Q: What does HSE06-D3//r2SCAN+rVV10 give for acetic acid adsorbed on amorphous SiO2 with 2.1 OSiMe3 and 2.1 OH per nm² (intact molecule, surface coverage 0.69 nm^-2) (remark: not checked against measurements; one small patch, and a learned potential made the glass; the surface is metastable, as it has a lower form; at best metastable, as a reacted form is lower in r2SCAN+rVV10)?
A: The adsorption energy (negative if bound) is -0.74 eV.

Q: What does RPBE-D3//r2SCAN+rVV10 give for C2H4/hydroxylated α-Al2O3(0001), bridging OH density 15.3 nm⁻² (intact molecule, surface coverage 0.73 nm^-2) (remark: not checked against measurements)?
A: The adsorption energy (negative if bound) is -0.36 eV.

Task: estimate the rev-vdW-DF2//r2SCAN+rVV10 result for Mo(NtBu)2(NMe2)2 adsorbed on hydroxylated monoclinic HfO2(-111), with 2.3 terminal OH and 2.3 bridging OH per nm² (intact molecule, surface coverage 0.57 nm^-2) (remark: not checked against measurements).
Answer: adsorption energy (negative if bound) -1.44 eV

Task: estimate the rev-vdW-DF2//r2SCAN+rVV10 result for W(CO)6 adsorbed on bare Si(100), with buckled dimers (p(2×2)) (coverage 0.85 per nm², intact) (remark: the same calculation in r2SCAN+rVV10 missed its lab check; at best metastable, as a reacted form is lower in r2SCAN+rVV10).
Answer: adsorption energy (negative if bound) -0.56 eV